{"formula": "Al3Hf", "sg": "I4/mmm", "case": "off-stoichiometric, +0.2 at.% Hf, Strukturbericht D0_22", "xc": "RPBE + dilute-defect thermodynamics", "remark": "the same calculation in r2SCAN missed its lab check on diffusion in compounds; a lower path may exist", "effective activation energy at 300 °C of diffusion by the Hf interstitial, formation plus migration (in the basal plane) [eV]": 2.55}